[r2SCAN] rhenium at the Σ11 (332)[11̄0] symmetric tilt boundary of body-centered cubic Mo, most compressed Mo substitutional site, solute coverage 1/0.93 nm⁻² (remark: this method missed its lab check): dopant or impurity segregation energy, bulk Mo substitutional site as zero (negative if trapped) = -0.04 eV